Simulation summary

Q: What does HSE06 ΔSCF on r2SCAN+rVV10 geometries give for a surface Hf atom (bonded to 5 O, and to Cl of the adsorbate; 0.8 Å below the adsorbate-free surface's top heavy atom; Hf-O 1.93 to 2.33 Å, Hf-adsorbate Cl 2.77 Å; one of 2 alike) beside reacted BCl3 (split into BCl2 (on Hf and O) and Cl (on Hf)) on clean (001) face of HfO₂ in the monoclinic phase (coverage 0.95 × 10¹⁴ cm⁻²) (remark: its lab check passed, but had no case like this; the surface is metastable, as it has a lower form; its calibration, in a metal, may not carry over; other products may be lower; less sure for a transition metal in a compound)?
A: The Hf 4f7/2 core-electron binding energy (CEBE) from the adsorbate-free substrate's vacuum level on a scale anchored to one measured line is 22.41 eV.